Calculated properties

scandium monosulfide (P6$_{3}$/mmc), (10$\bar{1}$1) slab, terminated by a half-occupied layer of S over S and Sc
functional: DFT-r2SCAN
isotropic part of the surface stress tensor (positive for tension): 1.2 N/m

Y3ScO6 (R-3), O vacancy, site 18f at 0.03 0.21 0.4
functional: r²SCAN with HSE06 band edges
remark: further charges may be stable
(-1/-2) charge transition level above the VBM: 6.03 eV
(-1/-2) charge transition level below the CBM: 0.19 eV

SrMg$_{2}$P$_{2}$ (P$\bar{3}$m1), (10$\bar{1}$1) slab, terminated by Mg over P, from the bulk band edges
functional: DFT-r2SCAN
IP: 3.90 eV

P2S7 (P21/c), S vacancy, site 4e at 0.45 0.1 0.62, in the growth that favours it most
functional: r²SCAN+rVV10 with HSE06 band edges
remark: further charges may be stable
formation energy with the Fermi level at midgap: 0.60 eV

Ba$_{3}$Al$_{2}$N$_{4}$ (Pnna), (100) slab, terminated by 2 Ba over 2 N and 2 N, from the bulk band edges
functional: DFT-r2SCAN
remark: The ionisation energy lies outside the usual range, so it may be wrong
EA: -0.81 eV

Nb4Mo3Ru (Pmmm), (001) surface, ending in NbMo over NbMo and NbMo
functional: DFT-r2SCAN
work function Φ: 4.50 eV

CuSc$_{0.367}$Al$_{0.633}$O$_{2}$ (P6$_{3}$/mmc), configurationally random alloy
functional: DFT-HSE06
computed band-gap energy: 3.55 eV

half-Heusler YNiSb, (100) slab, terminated by YSb over Ni
functional: DFT-r2SCAN
work function Φ: 3.03 eV